Formula, Symmetry, System, Theory, Result
LiAl5S4Se4, P-42m, -, DFT (PBEsol), me* 0.41 mₑ
NbRhSb, F-43m, "(110) slab, 8.7 Å film", hybrid DFT (HSE06), calculated energy gap 0.35 eV
NaO3, Imm2, "(110) slab, 13.4 Å film", DFT (LDA), E_vac − EF 4.55 eV
Ba8CaSe3Te6, P31m, -, hybrid DFT (HSE06), calculated energy gap 2.35 eV